Simulation summary

formula & case & theory & ²⁵Mg NQCC [MHz] & η & N↑ − N↓ in the atom's Voronoi cell [electrons] & d-orbital spin population in the atom's PAW sphere [electrons] \\
\hline
magnesium oxide & O-site F complexed with Mg-site Sc, charge +1, spin 1/2, about C2v symmetry, nucleus: Mg with 6 O at 2.10 to 2.13 Å, 2.97 Å from the atom with the most spin, mean of 2 alike & hybrid DFT (HSE06) & 1.18 & 0.34 & 0.009 & 0.001 \\